We ran PBEsol on rhombohedral AlSc₂Y₂N₅ (R3̄m, No. 166) and found that its wavenumber of the lowest-lying optical phonon at the Brillouin zone centre (negative if imaginary) is 92.17 cm^-1. We ran AM05 on tetragonal AlCuZr₂ (I4/mmm, No. 139) and found that its wavenumber of the lowest-lying optical phonon at the Brillouin zone centre (negative if imaginary) is 118.2 cm^-1. When tetragonal CoRhCaP₂ (I4̄m2, No. 119) (sheared by +3% between the [110] and [001] axes) is calculated with MACE-MPA-0 (machine-learned potential), the wavenumber of the lowest-lying optical phonon at the Brillouin zone centre (negative if imaginary) is 115.5 cm^-1. When orthorhombic AgCu (Pmmn, No. 59) is calculated with LDA, the wavenumber of the lowest-lying optical phonon at the Brillouin zone centre (negative if imaginary) is 76.99 cm^-1.